Computed values

## NaO4I (C2/c)
HSE06@PBE results
computed largest gap near E$_F$: 4.123 eV
computed E$_{gap}$ (HOMO-LUMO): 4.123 eV

## ordered Sn$_{0.125}$Ge$_{0.3125}$Si$_{0.5625}$ (P1)
HSE06 results
computed largest gap near E$_F$: 0.728 eV
computed E$_{gap}$ (HOMO-LUMO): 0.728 eV